| Crystal | Space group | Method | Net magnetic moment [μB per atom] |
|---|---|---|---|
| MnAlSi | P4/nmm | PBE | 0.00 |